Simulation summary

With DFT-LDA, we obtain for the (010) surface of Rb2CaHfSe4 (C2/m) (8.1 Å film) an electron affinity of 2.45 eV.